Cd5S4Se (space group R-3m, No. 166) / r2SCAN / cell length a 3.889 Å / cell parameter along the c axis 47.63 Å / crystal density 6.141 g/cm³ / mean nearest-neighbour (NN) spacing 2.743 Å / smallest interatomic separation 2.736 Å
Ba2O6SrTa (space group C2/m, No. 12) / r2SCAN / cell length a 10.54 Å / b-axis length 6.089 Å / cell parameter along the c axis 6.206 Å / crystal density 6.480 g/cm³ / mean nearest-neighbour (NN) spacing 2.171 Å / lattice angle β of the conventional cell 124.7 degrees
BiClO2Sr (space group P2_1/m, No. 11) / HSE06 / cell length a 6.863 Å / b-axis length 4.236 Å / cell parameter along the c axis 7.890 Å / crystal density 5.460 g/cm³ / mean nearest-neighbour (NN) spacing 2.339 Å / lattice angle β of the conventional cell 105.2 degrees
Ge3LaTi (space group P6_3/mmc, No. 194), Gd on the La site, 1 out of 6 / PBEsol / cell length a 6.243 Å / cell parameter along the c axis 5.818 Å / ⟨dNN⟩ (dopant site, 12-fold coordination) 3.168 Å / volume change per atom -0.747 %
NiF2 (space group Cmmm), Cu substituting for Ni, 1 in 8 / r2SCAN / cell length a 6.564 Å / b-axis length 6.517 Å / cell parameter along the c axis 3.087 Å / ⟨dNN⟩ (dopant site, 6-fold coordination) 2.026 Å / volume change per atom -0.031 %
Al8As2P3Sb3 (space group Cm, No. 8), S on the As site (site 1 of 2), 1 out of 4 / r2SCAN / cell length a 26.60 Å / b-axis length 4.099 Å / cell parameter along the c axis 7.080 Å / ⟨dNN⟩ (dopant site, 4-fold coordination) 2.483 Å / volume change per atom -0.881 %
TaSe3 (tantalum triselenide) (space group P2_1/m, No. 11), Fe on the Ta site (site 2 of 2), 1 out of 8 / r2SCAN+rVV10 / cell length a 9.861 Å / b-axis length 3.499 Å / cell parameter along the c axis 10.54 Å / ⟨dNN⟩ (dopant site, 8-fold coordination) 2.720 Å / volume change per atom -0.296 %
Ga2La5 (space group Ibam, No. 72) / PBEsol / cell length a 7.929 Å / b-axis length 15.07 Å / cell parameter along the c axis 6.698 Å / crystal density 6.922 g/cm³ / mean nearest-neighbour (NN) spacing 3.163 Å / smallest interatomic separation 3.110 Å
orthorhombic perovskite lanthanum gallium oxide, Ba on the La site, 1 out of 8 / r2SCAN / cell length a 5.492 Å / b-axis length 7.784 Å / cell parameter along the c axis 5.562 Å / ⟨dNN⟩ (dopant site, 8-fold coordination) 2.757 Å / volume change per atom 0.533 %
Mg2HgZnSe4 (space group I-42m), Cu substituting for Mg, 1 in 8 / r2SCAN / cell length a 5.926 Å / cell parameter along the c axis 11.71 Å / ⟨dNN⟩ (dopant site, 4-fold coordination) 2.427 Å / volume change per atom -1.372 %
Cd2MgSTe2 (space group Cm, No. 8) / r2SCAN / cell length a 14.72 Å / b-axis length 4.458 Å / cell parameter along the c axis 6.247 Å
HfTe5 (hafnium pentatelluride) (space group Cmcm, No. 63), vanadium on the Hf site, 1 out of 6 / rVV10 / cell length a 4.037 Å / b-axis length 14.68 Å / cell parameter along the c axis 13.84 Å / ⟨dNN⟩ (dopant site, 8-fold coordination) 2.897 Å / volume change per atom -0.952 %
Pd2ZnZr3 (space group P4mm, No. 99), Au on the Pd site (13-fold site), 1 out of 8 / r2SCAN / cell length a 3.308 Å / cell parameter along the c axis 10.21 Å / ⟨dNN⟩ (dopant site, 13-fold coordination) 2.975 Å / volume change per atom 0.687 %
LaRuPdSi2 (space group I-4m2), Y substituting for La, 1 in 9 / r2SCAN / cell length a 4.137 Å / cell parameter along the c axis 10.34 Å / ⟨dNN⟩ (dopant site, 16-fold coordination) 3.233 Å / volume change per atom -0.906 %
In6Mg2Sr (space group Immm, No. 71) / r2SCAN / cell length a 4.552 Å / b-axis length 8.087 Å / cell parameter along the c axis 13.49 Å / crystal density 5.519 g/cm³ / mean nearest-neighbour (NN) spacing 2.951 Å / smallest interatomic separation 2.853 Å
Ni2Si2Zr (space group I4/mmm, No. 139), Sb on the Si site, 1 out of 10 / r2SCAN / cell length a 3.790 Å / cell parameter along the c axis 9.752 Å / ⟨dNN⟩ (dopant site, 5-fold coordination) 2.461 Å / volume change per atom 3.280 %